Calculations on sinoite (Si2ON2) (element: O, hole: half) with r2SCAN, with half a hole yield a first-inflection energy of the O 1s absorption edge with half a core electron removed of 535.9 eV, an O K-edge first peak position (half core hole) of 536.5 eV, a half-core-hole O K-edge XANES first-peak cross-section of 1.297 Mb and a highest-intensity O K-edge XAS peak position (HCH) of 536.5 eV.